Simulation summary

CaP2S6 [C2/c] by r2SCAN -> electron mass (at 8° from [101]) 1.3 m_e, electron mass (at 23° from c) 1.5 m_e, electron mass (along b) 3.7 m_e
Hf3CuAl3Si2 [P-62m] by r2SCAN -> resistivity times mean free path along worst axis 59.0 ×10⁻¹⁶ Ω m²
ScVZn4 [F-43m] by r2SCAN -> colour CIELAB (L*) 80, colour CIELAB (a*) -2, colour CIELAB (b*) 1, colour CIELAB (C*) 2
CaAg4ZnGa2 [R-3m] by r2SCAN -> states at the Fermi level per eV per atom of its element (Ca 3d) 0.44, states at the Fermi level per eV per atom of its element (Ag 4d) 0.054, states at the Fermi level per eV per atom of its element (Zn 3d) 0.005, states at the Fermi level per eV per atom of its element (Ga 4s) 0.061, states at the Fermi level per eV per atom of its element (Ga 4p) 0.58